compound, symmetry, case, theory, remark, result
"(NH2 + H)/Si(100)-(2×1) (one pair per dimer, all NH2 on one side of the row)", -, "I atom (in H2ISi; bonded to Si) of reacted SiH2I2 (split into H2ISi (on N) and I (with no bond to the surface)), coverage 0.85 × 10¹⁴ cm⁻²", r²SCAN on r²SCAN+rVV10 geometries, other products may be lower, "Bader charge of I (ground state) -0.57 e; Bader charge of I (with the core hole, counting its charge) 0.11 e; adsorbate's gain of Bader electrons with the core hole (which overstates the charge transfer) 0.16"
IrSi, Pnma, "I at an interstitial site (I_i), alternative low-energy site, I kicks out a host Si atom and occupies its site, coordinated by 6 Ir and 2 Si, 0.12 Å from the nearest ideal Si position, with host Si displaced off-lattice", r²SCAN, -, Bader charge of I 0.33 e; Bader volume of I 19.1 Å³
OH-terminated amorphous SiO2 (4.1 OH nm⁻²), -, "I atom (in I2Si; bonded to Si; one of 2 alike) of the adsorbed product of the step O-H* + O-SiI3* → (O)2SiI2* + HI (earlier: SiI4 binds at O-H and loses I as HI), coverage 0.69 × 10¹⁴ cm⁻²", r²SCAN on r²SCAN+rVV10 geometries, "one small patch, and a learned potential made the glass; the surface is metastable, as it has a lower form; the product may have lower forms", "Bader charge of I (ground state) -0.52 e; Bader charge of I (with the core hole, counting its charge) 0.15 e; adsorbate's gain of Bader electrons with the core hole (which overstates the charge transfer) 0.15; range of the initial-state I 3d5/2 shifts over the like atoms (highest less lowest) 0.34 eV"